First-principles data

formula & case & functional & remark & isotropic ¹¹⁵In HFCC [MHz] & smallest-magnitude eigenvalue of the In-115 hyperfine matrix [MHz] & middle eigenvalue of the In-115 hyperfine matrix (ordered by magnitude) [MHz] & largest-magnitude principal value of the ¹¹⁵In hyperfine tensor [MHz] \\
\hline
amorphous form of InGaZnO$_{4}$ & In atom (neighbours O at 2.04, 2.14, 2.19 and 2.19 Å; nearest metal Zn at 3.13 Å; 1.96 Å from the defect) with the most spin in its sphere at an O vacancy (charge +1; the missing O was bonded to 3 In and 1 Zn; nearest metals Zn at 1.8 Å, In at 2.0 Å, In at 2.3 Å, In at 2.5 Å and Ga at 3.6 Å) & HSE06 on r²SCAN geometries & not checked against measurements; a learned potential made the glass; this method's Ga and In couplings were 30 to 70% too small in two measured radicals; the isotropic part lacks core polarization; this form is never the stable one in HSE06 & 1150 & 1101 & 1103 & 1246 \\